r²SCAN run on Al3 Ga2 P5 (11-20) (space group R3m), 5.8 Å thick film finished: surface energy γ = 1.05 J m-2
GGA-PBEsol run on Mg2Sc3Ag3 (space group P-1) (remark: doubtful: it relaxed to a cell whose proportions differ from the given one's by over 8%) finished: density of electronic states g(E) within roughly 0.4 eV on either side of the Fermi level = 0.888 states/eV per atom
GGA-PBEsol run on tetragonal barium tungstate, Er(W), 1/4 substitution finished: substitution energy E_sub = 5.09 eV
WC run on Au1 La2 Ni3 Pd3 (space group Cm) finished: density of electronic states g(E) within roughly 0.4 eV on either side of the Fermi level = 0.796 states/eV per atom